compound	space group	case	functional	remark	surface formation energy [J m⁻²]
Mn2Pd6Ag	C2/m, monoclinic	(100)-oriented surface, 12.3 Å film	DFT-PBEsol	not the ground state	1.9